Q: What does PBEsol give for a lone Pt adatom at a square-microfaceted A step on Ir(111)?
A: The E(step foot) − E(terrace) is -1.367 eV.